Simulation summary

crystal	symmetry	case	functional	remark	formation energy (charge +5, Fermi level at VBM) [eV]	formation energy (charge +4, Fermi level at VBM) [eV]	formation energy (charge +3, Fermi level at VBM) [eV]	formation energy (charge +2, Fermi level at VBM) [eV]	formation energy (charge +1, Fermi level at VBM) [eV]	formation energy (charge 0, Fermi level at VBM) [eV]
Aurivillius-phase SrBi2Ta2O9	Cmc21	Ir atom occupying a Bi lattice site, at the chemical-potential limit giving the lowest formation energy, Δμ(Ir) = 0 eV, Δμ(Bi) = -1.24 eV (elemental references)	r2SCAN with HSE06 band edges	not checked against measurements	-4.35	-3.71	-2.64	-1.23	0.41	2.40